Computed values

NbSe2Br2 (C2/m); HSE06 hybrid DFT; computed E_g (direct): 1.78 eV
ZrCoGa (P-62m); r2SCAN meta-GGA; ρ_calc: 7.86 g/cm^3; energy relative to competing phases: 5 meV atom⁻¹; cohesive energy: 4.94 eV/atom; electronic DOS g(E_F): 0.60 per eV per atom
ZnBeS2 (I-42d); HSE06 hybrid DFT; computed E_g: 4.12 eV
germanium containing 10^20 gallium atoms per cm³ and grown at 700 °C; VASP (PBEsol with hybrid band edges); decimal logarithm of the hole number density per cubic centimetre: 20.00; base-10 logarithm of the compensating charge per cubic centimeter: 12.42; log₁₀(solubility/cm⁻³): 20.49; thermodynamic supersaturation: -0.297 eV
CsBeBN2 (Pmc21), (100) surface; r2SCAN+rVV10; surface formation energy: 0.32 J/m²
Re4As6Se3 (R3m), (01-12) surface; r2SCAN meta-GGA; surface formation energy: 0.77 J/m²
Re47In (P-62m); r2SCAN meta-GGA; ρ_calc: 20.74 g/cm^3; energy relative to competing phases: 33 meV atom⁻¹; electronic DOS g(E_F): 0.77 per eV per atom
anion-first Si3Ge5/GaAs interface with GaAs under +0% strain; DFT (PBEsol); magnitude of the barrier strain: 1.35 %